Computed values

RhZnSn (F-43m, cubic), neutral Rh antisite on the Zn site (Rh(Zn)), periodic cell with 24 atoms by r2SCAN+SOC → density of states within about 0.4 eV of the Fermi level 0.526 states/eV per atom
Mg8NiPd5Cu2 (P2/m, monoclinic) by r²SCAN → density of states within about 0.4 eV of the Fermi level 0.378 states/eV per atom, energy of mixing from Mg4Pd3Cu and Mg4Ni3Cu in the R-3m structure 4.973 meV/atom